First-principles data

## MgCoGe in P4/nmm
r²SCAN results
ΔH_f: -0.21 eV per atom

## Ba2RhPt3Bi4 in P-4m2
r2SCAN+rVV10 results
NN Pt–Bi separation: 2.76 Å
NN Rh–Bi separation: 2.76 Å
NN Ba–Rh separation: 3.58 Å

## RbAuBr6 in P-1
r2SCAN+rVV10 results
electric field gradient (EFG) V_zz at rubidium nuclei: 2.66 ×10²¹ V/m²
EFG asymmetry parameter η at the Rb site: 0.50
abs(C_Q) for Rb: 8.57 MHz
Rb NQR frequency ν_NQR (highest line): 4.46 MHz

## PbInCrF₆ in P3̄1c
r2SCAN+U results
effective mass of electrons in the (001) plane: 1.7 m_e
electron mass parallel to the c-axis: 0.95 m_e